{"formula": "titanium tungsten carbide Ti3W3C5", "sg": "No. 8", "case": "+2.4% biaxial strain in the (001) plane", "xc": "PET-OMat-S (machine-learned potential)", "total energy per atom referenced to zero strain [meV atom⁻¹]": 17.07, "average in-plane stress (tensile positive) [GPa]": 10.10}
{"formula": "tin platinum selenide SnPt2Se6", "case": "two-dimensional (2D) nanosheet, +0.5% biaxial strain in its plane", "xc": "PBE", "total energy per atom referenced to zero strain [meV atom⁻¹]": 0.564, "average in-plane stress σ_2D (+ tensile, − compressive) [N/m]": 0.427}
{"formula": "AlB2-type YB2", "sg": "P6/mmm", "case": "-1% biaxial strain in the (0001) plane", "xc": "PET-MAD-S 1.6 (machine-learned potential)", "total energy per atom referenced to zero strain [meV atom⁻¹]": 2.630, "average in-plane stress (tensile positive) [GPa]": -3.475}
{"formula": "nickel oxide NiO", "sg": "No. 166", "case": "-1.5% biaxial strain in the (0001) plane", "xc": "PET-OMat-S (machine-learned potential)", "total energy per atom referenced to zero strain [meV atom⁻¹]": 4.032, "average in-plane stress (tensile positive) [GPa]": -4.676}
{"formula": "cadmium chloride CdCl2", "case": "two-dimensional (2D) nanosheet, -1% biaxial strain in its plane", "xc": "vdW-DF2", "total energy per atom referenced to zero strain [meV atom⁻¹]": 1.110, "average in-plane stress σ_2D (+ tensile, − compressive) [N/m]": -0.405}
{"formula": "cubic BaTiO3", "sg": "No. 221", "case": "-3% uniaxial strain along [111]", "xc": "rigid-ion Morse (force field)", "total energy per atom referenced to zero strain [meV atom⁻¹]": 11.54, "uniaxial stress σ (positive in tension) [GPa]": -9.658}
{"formula": "ordered Cd0.5Zn0.5Te", "sg": "No. 156", "case": "-2.4% biaxial strain in the (0001) plane", "xc": "PBEsol+U", "total energy per atom referenced to zero strain [meV atom⁻¹]": 9.993, "average in-plane stress (tensile positive) [GPa]": -2.111}
{"formula": "SiC", "sg": "I-4m2", "case": "+2% biaxial strain in the (001) plane", "xc": "r²SCAN", "remark": "doubtful", "total energy per atom referenced to zero strain [meV atom⁻¹]": 3.294}
{"formula": "gold manganese oxide Au4MnO4", "sg": "No. 121", "case": "-1.5% uniaxial strain along [001]", "xc": "MACE-MPA-0 (machine-learned potential)", "total energy per atom referenced to zero strain [meV atom⁻¹]": 0.427, "uniaxial stress σ (positive in tension) [GPa]": -0.592}
{"formula": "Cd5Zn3SSe7", "sg": "R3m", "case": "-3.6% biaxial strain in the (0001) plane", "xc": "PET-OMat-S (machine-learned potential)", "total energy per atom referenced to zero strain [meV atom⁻¹]": 19.85, "average in-plane stress (tensile positive) [GPa]": -3.381}
{"formula": "Li7Ag2N3", "sg": "R-3m", "case": "+1.8% shear strain between [1-100] and [0001]", "xc": "PET-OMat-S (machine-learned potential)", "total energy per atom referenced to zero strain [meV atom⁻¹]": 0.257, "shear stress [GPa]": 0.397}
{"formula": "ordered Mg0.4Zn0.6O", "sg": "No. 119", "case": "+1.5% uniaxial strain along [001]", "xc": "PBEsol", "total energy per atom referenced to zero strain [meV atom⁻¹]": 0.469, "uniaxial stress σ (positive in tension) [GPa]": 0.848}
{"formula": "In2AlP2As", "sg": "P3m1", "case": "+3% biaxial strain in the (0001) plane, other dimensions held", "xc": "GFN1-xTB (tight binding)", "total energy per atom referenced to zero strain [meV atom⁻¹]": 19.76, "average in-plane stress (tensile positive) [GPa]": 4.002}
{"formula": "molybdenum vanadium carbide MoVC2", "sg": "No. 51", "case": "+1.5% biaxial strain in the (010) plane, other dimensions held", "xc": "PET-MAD-S 1.6 (machine-learned potential)", "total energy per atom referenced to zero strain [meV atom⁻¹]": 9.906, "average in-plane stress (tensile positive) [GPa]": 10.38}
{"formula": "Pb3SSe2", "sg": "C2/m", "case": "+3.6% biaxial strain in the (001) plane", "xc": "r²SCAN", "total energy per atom referenced to zero strain [meV atom⁻¹]": 16.50, "average in-plane stress (tensile positive) [GPa]": 2.516}
{"formula": "ordered In0.625Ga0.375Se0.75S0.25", "sg": "No. 156", "case": "+0.8% uniaxial strain along [0001]", "xc": "PET-MAD-S 1.6+D3(BJ) (machine-learned potential)", "total energy per atom referenced to zero strain [meV atom⁻¹]": 0.206, "uniaxial stress σ (positive in tension) [GPa]": 0.301}
{"formula": "Mg2PBr", "sg": "No. 156", "case": "-1.2% biaxial strain in the (0001) plane", "xc": "PBE", "total energy per atom referenced to zero strain [meV atom⁻¹]": 2.436, "average in-plane stress (tensile positive) [GPa]": -1.382}
{"formula": "KAu3S2", "sg": "C2/m", "case": "-1.5% biaxial strain in the (001) plane", "xc": "PET-MAD-S 1.6+D3(BJ) (machine-learned potential)", "remark": "doubtful: it relaxed to a cell whose proportions differ from the given one's by over 8%", "total energy per atom referenced to zero strain [meV atom⁻¹]": 1.008, "average in-plane stress (tensile positive) [GPa]": -0.411}
{"formula": "MoSeTe", "sg": "No. 187", "case": "+1% biaxial strain in the (0001) plane", "xc": "LDA", "total energy per atom referenced to zero strain [meV atom⁻¹]": 2.722, "average in-plane stress (tensile positive) [GPa]": 1.927}
{"formula": "intermetallic Fe5Co3", "sg": "No. 65", "case": "-1.5% biaxial strain in the (001) plane", "xc": "SevenNet-0 (machine-learned potential)", "total energy per atom referenced to zero strain [meV atom⁻¹]": 2.961, "average in-plane stress (tensile positive) [GPa]": -2.645}
{"formula": "SnGe8Si", "sg": "Cm", "case": "+3% biaxial strain in the (001) plane", "xc": "SevenNet-0 (machine-learned potential)", "total energy per atom referenced to zero strain [meV atom⁻¹]": 7.458, "average in-plane stress (tensile positive) [GPa]": 1.666}
{"formula": "tantalum niobium oxide TaNbO5", "sg": "No. 26", "case": "-4.5% uniaxial strain along [100], other dimensions held", "xc": "SevenNet-0 (machine-learned potential)", "total energy per atom referenced to zero strain [meV atom⁻¹]": 26.28, "uniaxial stress σ (positive in tension) [GPa]": -14.06}
{"formula": "Cd2ZnCl6", "sg": "C2/m", "case": "-0.8% biaxial strain in the (010) plane", "xc": "PBE+D3(BJ)", "total energy per atom referenced to zero strain [meV atom⁻¹]": 0.536, "average in-plane stress (tensile positive) [GPa]": -0.381}
{"formula": "CuGaSSe", "sg": "No. 9", "case": "-2.4% biaxial strain in the (100) plane", "xc": "PET-MAD-S 1.6 (machine-learned potential)", "total energy per atom referenced to zero strain [meV atom⁻¹]": 10.50, "average in-plane stress (tensile positive) [GPa]": -3.554}